r²SCAN-D4//ωB97X-D3(BJ) predicts that gaseous SnH3(OiPr) (name: trihydrido(isopropoxo)tin) (remark: not checked against measurements) has an IP_vert of 9.18 eV, an adiabatic IE of 8.65 eV, an adiabatic EA of 0.21 eV and an anion vertical detachment energy of 1.70 eV.
transition-state theory on RPBE//r²SCAN+rVV10 predicts that the reaction CH3* + H* → CH2* + H2(g) (elimination from an adsorbed fragment; the group's H leaves with the other site's H, and its C atom bonds to that site) at two neighbouring atoms of a step's edge (Si-CH3 and Si-H) on otherwise hydrogen-covered (000-1) face of 4H-SiC with bilayer steps (2.62 nm² cell) (remark: not checked against measurements) has a log10 k (k in s⁻¹) at 1100 °C of 0.5, a log10 k (k in s⁻¹) at 1350 °C of 2.6 and a log10 k (k in s⁻¹) at 1600 °C of 4.1.
PBE0-D3(BJ) on r²SCAN+rVV10 geometries predicts that the reaction Si-C + H2 → Si-H + H-C of one molecule with one Si-C bond in a-SiC:H with 42 at.% H (modeled as Si$_{40}$C$_{44}$H$_{60}$) (at one 1.94 Å bond picked for a low transition state, with the attacked Si bonded to 3 C and 1 Si, and the leaving C to 1 H and 3 Si at angles of 105°, 111° and 112° to the bond) (remark: the glass is a bond-switching model) has a calculated band gap at Γ of the host cell before the molecule is added of 4.57 eV, a calculated HOMO–LUMO gap of the reactant-complex cell at Γ of 4.55 eV, a calculated electronic gap of the cell at k = 0 in the transition state (TS) of 4.09 eV and a calculated supercell band gap at Γ in the product state of 4.63 eV.
one-shot HSE06 on r²SCAN+rVV10 orbitals and geometries gives an unsupported 6-cation-layer (100) slab cleaved from ferroelectric o-Hf$_{0.5}$Zr$_{0.5}$O$_2$ (Pca21) (polar axis c, Hf and Zr in alternate planes, at +1.5% biaxial strain, bare) (remark: this method missed its lab check; it may have no barrier to the lower form; only metastable; the k-mesh can miss a band edge) an IP (bulk VBM, P⁺ surface) of 8.45 eV and an ionisation potential from the bulk valence band maximum at the negatively polarised face of 8.62 eV.
r²SCAN on r²SCAN+rVV10 geometries gives one He atom in H-free amorphous silicon oxycarbide with 9 at.% C (Si$_{42}$C$_{10}$O$_{64}$ model) (at one cell's bottleneck, in a ring of 10 Si, 1 C and 9 O atoms, centred 2.34 Å from the nearest atom of the undisturbed glass, closest contact He to O 2.38 Å) (remark: not checked against measurements; the glass is a bond-switching model) a percolation barrier for permeation through the glass, measured from the free gas of 0.16 eV and an activation energy for diffusion, from the most stable site to the top of the easiest path through the glass of 0.16 eV.
r²SCAN+rVV10//rev-vdW-DF2 gives the reaction SiH2I2* → SiHI2* + H* on Co/Si-terminated CoSi(100) (remark: the same calculation in rev-vdW-DF2 missed its lab check; it probably has a faster way to split; an earlier saddle may be higher; the slab's lower magnetic state isn't used) a transition-state level on the energy profile, with the gas-phase reactant as zero of -2.00 eV.
optB88-vdW//rev-vdW-DF2 gives the reaction MoH* + H* → Mo* + H$_2$* on Si-terminated tetragonal MoSi$_2$(112) (remark: this method puts whole depositions too far uphill) a reaction energy with each species adsorbed separately of 0.85 eV.
HSE06 predicts that interstitial H in amorphous In-Zn oxide (In:Zn = 1:1) (mean over 3 sites with 3 Zn around the hydroxyl's O, Fermi level at the conduction band minimum, against ½H2) (remark: a learned potential made the glass; not checked against measurements) has an E^f (q = +1) of -1.15 eV.
r2SCAN predicts that an O atom (bonded to 2 In and 1 Zn; 3.98 Å from the defect) at interstitial H (charge -1; as a hydroxyl; nearest metals Zn at 2.5 Å, Ga at 2.6 Å, In at 2.8 Å, In at 2.9 Å and In at 3.0 Å) in amorphous mixed oxide of indium, gallium and zinc in the atomic proportions 2:3:1 (remark: such values missed their lab check; a learned potential made the glass; metals trap two of the electrons, and in HSE06 such forms are almost never as stable as charge +1; includes a lasting rearrangement of the glass) has a ¹⁷O NMR quadrupolar coupling parameter C_Q of 4.44 MHz and a quadrupole asymmetry parameter η of 0.38.
r2SCAN predicts that an O atom (bonded to 3 In and 1 Ga; 2.67 Å from the defect) at interstitial H (charge +1; as a hydroxyl; nearest metals In at 2.5 Å, In at 2.6 Å, Ga at 2.6 Å, In at 2.6 Å and In at 2.7 Å) in amorphous In-Ga-O with In:Ga = 2:1 (remark: such values missed their lab check; a learned potential made the glass) has a ¹⁷O NMR quadrupolar coupling parameter C_Q of 3.64 MHz and a quadrupole asymmetry parameter η of 0.36.
r²SCAN + Landauer transport predicts that the sigma-9 symmetric tilt boundary in face-centred cubic gold ((221) plane, [1-10] rotation axis) (remark: this method missed its lab check) has a specific resistance of 0.343 fΩ m², a mean reflection coefficient for electrons of 23.1 % and an areal Landauer conductance of 0.6718 ×10¹⁵ S/m².
PBEsol + dilute-defect thermodynamics with r²SCAN vibrations gives V$_\text{Hf}$ in HfAl (Cmcm, No. 63) (remark: the same calculation in r2SCAN missed its lab check on diffusion in compounds) a lg c$_d$ at thermal equilibrium, 400 °C, stoichiometric material, c$_d$ per lattice site of -20.9, a log10 c$_{eq}$ (per lattice site) at 400 °C, Al-rich by 0.2 at.% of -18.1 and a log10 c$_{eq}$ (per lattice site) at 400 °C, Hf-rich by 0.2 at.% of -23.7.